First-principles data

Within r2SCAN+rVV10, PaOSeI (space group R3m) is found to have an electron DOS mass mde of 17 m0, an electron effective density of states (Nc) at 300 K of 1.8e+21 per cm³, an energy separation to the next conduction band of 0.12 eV, a hole effective mass of 0.75 m0, a density-of-states mass md* for holes of 1.6 m0 and an effective valence band density of states (300 K) of 4.9e+19 per cm³.
K3USn2S6 (potassium uranium tin sulfide) (space group C2/m, No. 12) was studied in r2SCAN+rVV10, where its electron DOS mass mde equals 13 m0, its electron effective density of states (Nc) at 300 K equals 1.1e+21 per cm³, its energy offset of the next same-spin conduction band equals 0.00 eV, its hole effective mass equals 0.99 m0, its density-of-states mass md* for holes equals 2.5 m0 and its effective valence band density of states (300 K) equals 9.8e+19 per cm³.
Mo5O12F3 (space group P1, No. 1) was studied in r2SCAN+U, where its electron DOS mass mde equals 2.3 m0, its electron effective density of states (Nc) at 300 K equals 9e+19 per cm³, its energy offset of the next same-spin conduction band equals 0.14 eV, its hole effective mass equals 1.0 m0, its density-of-states mass md* for holes equals 3.5 m0 and its effective valence band density of states (300 K) equals 1.6e+20 per cm³.
Within r2SCAN, LaHo3S6 (space group P21/m) is found to have an electron DOS mass mde of 0.79 m0, an electron effective density of states (Nc) at 300 K of 1.8e+19 per cm³, an energy separation to the next conduction band of 0.62 eV, a hole effective mass of 0.68 m0, a density-of-states mass md* for holes of 0.84 m0 and an effective valence band density of states (300 K) of 1.9e+19 per cm³.
Within r2SCAN+U, La2FePtO6 (lanthanum iron platinum oxide) (space group P-1, No. 2) is found to have an electron DOS mass mde of 2.7 m0, an electron effective density of states (Nc) at 300 K of 1.1e+20 per cm³, an energy offset of the next same-spin conduction band of 0.26 eV, a hole effective mass of 5.6 m0, a density-of-states mass md* for holes of 6.8 m0 and an effective valence band density of states (300 K) of 4.4e+20 per cm³.
Within r2SCAN+rVV10, Sr2PbUS6 (strontium lead uranium sulfide) (space group R3, No. 146) is found to have an electron DOS mass mde of 37 m0, an electron effective density of states (Nc) at 300 K of 5.7e+21 per cm³, an energy separation to the next conduction band of 0.26 eV, a hole effective mass of 1.0 m0, a density-of-states mass md* for holes of 0.97 m0 and an effective valence band density of states (300 K) of 2.4e+19 per cm³.
Within r2SCAN, AgCd3Zr3F20 (silver cadmium zirconium fluoride) (space group P6_3/m, No. 176) is found to have an electron DOS mass mde of 4.6 m0, an electron effective density of states (Nc) at 300 K of 2.5e+20 per cm³, an energy offset of the next same-spin conduction band of 4.55 eV, a hole effective mass of 0.62 m0, a density-of-states mass md* for holes of 4.1 m0 and an effective valence band density of states (300 K) of 2.1e+20 per cm³.
Within r2SCAN+rVV10, C32H24N2O14Rh2 (space group P-1) is found to have an electron DOS mass mde of 14 m0, an electron effective density of states (Nc) at 300 K of 1.3e+21 per cm³, an energy offset of the next same-spin conduction band of 0.00 eV, an absolute energy difference between the majority- and minority-spin conduction band edges of 1.04 eV, a hole effective mass of 2.4 m0 and a density-of-states mass md* for holes of 7.1 m0.
RbBiCoCl6 (rubidium bismuth cobalt chloride) (space group C2, No. 5) was studied in r2SCAN+U+rVV10, where its electron DOS mass mde equals 18 m0, its electron effective density of states (Nc) at 300 K equals 1.9e+21 per cm³, its energy offset of the next same-spin conduction band equals 0.53 eV, its absolute energy difference between the majority- and minority-spin conduction band edges equals 0.99 eV, its hole effective mass equals 6.8 m0 and its density-of-states mass md* for holes equals 4.8 m0.
Within r2SCAN+U, RbSr2CoO4 (space group Cmcm) is found to have an electron DOS mass mde of 16 m0, an electron effective density of states (Nc) at 300 K of 1.5e+21 per cm³, an energy offset of the next same-spin conduction band of 0.00 eV, a hole effective mass of 5.7 m0, a density-of-states mass md* for holes of 12 m0 and an effective valence band density of states (300 K) of 1.1e+21 per cm³.
ordered AgTe0.5S1.5 (space group Cc, No. 9) was studied in r2SCAN, where its electron DOS mass mde equals 0.97 m0, its electron effective density of states (Nc) at 300 K equals 2.4e+19 per cm³, its energy separation to the next conduction band equals 0.19 eV, its hole effective mass equals 1.9 m0, its density-of-states mass md* for holes equals 3.2 m0 and its effective valence band density of states (300 K) equals 1.4e+20 per cm³.
Within r2SCAN, BaLa2TiN4 (barium lanthanum titanium nitride) (space group Cmcm, No. 63) is found to have an electron DOS mass mde of 0.62 m0, an electron effective density of states (Nc) at 300 K of 1.2e+19 per cm³, an energy separation to the next conduction band of 0.43 eV, a hole effective mass of 3.2 m0, a density-of-states mass md* for holes of 5.1 m0 and an effective valence band density of states (300 K) of 2.9e+20 per cm³.
Er7C2NI12 (space group P-1, No. 2) was studied in r2SCAN+rVV10, where its electron DOS mass mde equals 1.9 m0, its electron effective density of states (Nc) at 300 K equals 6.6e+19 per cm³, its energy separation to the next conduction band equals 0.14 eV, its hole effective mass equals 8.6 m0, its density-of-states mass md* for holes equals 6.1 m0 and its effective valence band density of states (300 K) equals 3.8e+20 per cm³.
K2CaVF6 (potassium calcium vanadium fluoride) (space group Fm-3m, No. 225) was studied in r2SCAN+U, where its electron DOS mass mde equals 0.55 m0, its electron effective density of states (Nc) at 300 K equals 1e+19 per cm³, its energy offset of the next same-spin conduction band equals 1.65 eV, its hole effective mass equals 48 m0, its density-of-states mass md* for holes equals 24 m0 and its effective valence band density of states (300 K) equals 2.9e+21 per cm³.
CaCuCrS3 (space group P21/m) was studied in r2SCAN, where its electron DOS mass mde equals 4.4 m0, its electron effective density of states (Nc) at 300 K equals 2.4e+20 per cm³, its energy offset of the next same-spin conduction band equals 0.01 eV, its hole effective mass equals 1.1 m0, its density-of-states mass md* for holes equals 3.2 m0 and its effective valence band density of states (300 K) equals 1.4e+20 per cm³.
CsCaPdF6 (cesium calcium palladium fluoride) (space group Imma, No. 74) was studied in r2SCAN, where its electron DOS mass mde equals 8.7 m0, its electron effective density of states (Nc) at 300 K equals 6.4e+20 per cm³, its energy offset of the next same-spin conduction band equals 0.04 eV, its hole effective mass equals 2.7 m0, its density-of-states mass md* for holes equals 11 m0 and its effective valence band density of states (300 K) equals 8.6e+20 per cm³.
Within r2SCAN, BaTiNb2O8 (barium titanium niobium oxide) (space group C2/m, No. 12) is found to have an electron DOS mass mde of 2.1 m0, an electron effective density of states (Nc) at 300 K of 7.6e+19 per cm³, an energy separation to the next conduction band of 0.42 eV, a hole effective mass of 3.1 m0, a density-of-states mass md* for holes of 4.3 m0 and an effective valence band density of states (300 K) of 2.2e+20 per cm³.
Ba8Bi4O17 (barium bismuth oxide) (space group I4mm, No. 107) was studied in r2SCAN, where its electron DOS mass mde equals 1.9 m0, its electron effective density of states (Nc) at 300 K equals 6.6e+19 per cm³, its energy separation to the next conduction band equals 0.52 eV, its hole effective mass equals 0.75 m0, its density-of-states mass md* for holes equals 1.3 m0 and its effective valence band density of states (300 K) equals 3.9e+19 per cm³.
Within r2SCAN+U, RbV(HPO3)2 (space group Cmc21) is found to have an electron DOS mass mde of 7.0 m0, an electron effective density of states (Nc) at 300 K of 4.7e+20 per cm³, an energy offset of the next same-spin conduction band of 0.00 eV, an absolute energy difference between the majority- and minority-spin conduction band edges of 1.28 eV, a hole effective mass of 3.4 m0 and a density-of-states mass md* for holes of 3.6 m0.
Within r2SCAN+rVV10, Na2CaI2Br2 (space group C2/m, No. 12) is found to have an electron DOS mass mde of 0.89 m0, an electron effective density of states (Nc) at 300 K of 2.1e+19 per cm³, an energy separation to the next conduction band of 0.26 eV, a hole effective mass of 1.3 m0, a density-of-states mass md* for holes of 2.6 m0 and an effective valence band density of states (300 K) of 1.1e+20 per cm³.
Within r2SCAN+U, Tutton salt Cs2Cr(SO4)2·6H2O is found to have an electron DOS mass mde of 18 m0, an electron effective density of states (Nc) at 300 K of 2e+21 per cm³, an energy offset of the next same-spin conduction band of 0.00 eV, an absolute energy difference between the majority- and minority-spin conduction band edges of 0.37 eV, a density-of-states mass md* for holes of 16 m0 and an effective valence band density of states (300 K) of 1.6e+21 per cm³.
Within r2SCAN, LaYO2(O2) (space group Cm, No. 8) is found to have an electron DOS mass mde of 3.2 m0, an electron effective density of states (Nc) at 300 K of 1.4e+20 per cm³, an energy separation to the next conduction band of 0.66 eV, a hole effective mass of 2.5 m0, a density-of-states mass md* for holes of 5.8 m0 and an effective valence band density of states (300 K) of 3.5e+20 per cm³.
Within r2SCAN+rVV10, CsK2LaBr6 (space group R3) is found to have an electron DOS mass mde of 40 m0, an electron effective density of states (Nc) at 300 K of 6.4e+21 per cm³, an energy separation to the next conduction band of 0.04 eV, a hole effective mass of 16 m0, a density-of-states mass md* for holes of 19 m0 and an effective valence band density of states (300 K) of 2.1e+21 per cm³.
Within r2SCAN, BaSnNb2O8 (barium tin niobium oxide) (space group C2/m, No. 12) is found to have an electron DOS mass mde of 8.7 m0, an electron effective density of states (Nc) at 300 K of 6.4e+20 per cm³, an energy separation to the next conduction band of 0.69 eV, a hole effective mass of 2.4 m0, a density-of-states mass md* for holes of 2.6 m0 and an effective valence band density of states (300 K) of 1.1e+20 per cm³.
Within r2SCAN+rVV10, In2NpCl4F2 (space group C2/m, No. 12) is found to have an electron DOS mass mde of 14 m0, an electron effective density of states (Nc) at 300 K of 1.3e+21 per cm³, an energy offset of the next same-spin conduction band of 0.00 eV, an absolute energy difference between the majority- and minority-spin conduction band edges of 0.39 eV, a hole effective mass of 1.9 m0 and a density-of-states mass md* for holes of 2.2 m0.
Within r2SCAN, Na2NpN3 (sodium neptunium nitride) (space group C2/m, No. 12) is found to have an electron DOS mass mde of 11 m0, an electron effective density of states (Nc) at 300 K of 9.7e+20 per cm³, an energy separation to the next conduction band of 0.03 eV, a hole effective mass of 1.7 m0, a density-of-states mass md* for holes of 2.8 m0 and an effective valence band density of states (300 K) of 1.2e+20 per cm³.
Within r2SCAN, AgPtPuO6 (silver platinum plutonium oxide) (space group P-31c, No. 163) is found to have an electron DOS mass mde of 8.9 m0, an electron effective density of states (Nc) at 300 K of 6.7e+20 per cm³, an energy offset of the next same-spin conduction band of 0.00 eV, a hole effective mass of 1.7 m0, a density-of-states mass md* for holes of 2.4 m0 and an effective valence band density of states (300 K) of 9.6e+19 per cm³.
Tl3PrS3 (thallium praseodymium sulfide) (space group P2_1/m, No. 11) was studied in r2SCAN+rVV10, where its electron DOS mass mde equals 0.56 m0, its electron effective density of states (Nc) at 300 K equals 1.1e+19 per cm³, its energy separation to the next conduction band equals 0.00 eV, its hole effective mass equals 0.51 m0, its density-of-states mass md* for holes equals 1.0 m0 and its effective valence band density of states (300 K) equals 2.5e+19 per cm³.
Li2MnHf2Se6 (lithium manganese hafnium selenide) (space group C2/m, No. 12) was studied in r2SCAN, where its electron DOS mass mde equals 1.2 m0, its electron effective density of states (Nc) at 300 K equals 3.1e+19 per cm³, its energy offset of the next same-spin conduction band equals 0.01 eV, its hole effective mass equals 2.3 m0, its density-of-states mass md* for holes equals 3.3 m0 and its effective valence band density of states (300 K) equals 1.5e+20 per cm³.
Within r2SCAN, In2P2O7 (space group P2_1/c, No. 14) is found to have an electron DOS mass mde of 1.7 m0, an electron effective density of states (Nc) at 300 K of 5.7e+19 per cm³, an energy separation to the next conduction band of 0.00 eV, a hole effective mass of 5.7 m0, a density-of-states mass md* for holes of 7.0 m0 and an effective valence band density of states (300 K) of 4.6e+20 per cm³.
AuSbS2 (space group R-3m, No. 166) was studied in r2SCAN+rVV10, where its electron DOS mass mde equals 0.39 m0, its electron effective density of states (Nc) at 300 K equals 6.1e+18 per cm³, its energy separation to the next conduction band equals 1.12 eV, its hole effective mass equals 0.62 m0, its density-of-states mass md* for holes equals 3.9 m0 and its effective valence band density of states (300 K) equals 1.9e+20 per cm³.
Within r2SCAN+rVV10, K3NaMg2Cl8 (potassium sodium magnesium chloride) (space group P-3m1, No. 164) is found to have an electron DOS mass mde of 0.45 m0, an electron effective density of states (Nc) at 300 K of 7.5e+18 per cm³, an energy separation to the next conduction band of 1.95 eV, a hole effective mass of 3.9 m0, a density-of-states mass md* for holes of 5.4 m0 and an effective valence band density of states (300 K) of 3.2e+20 per cm³.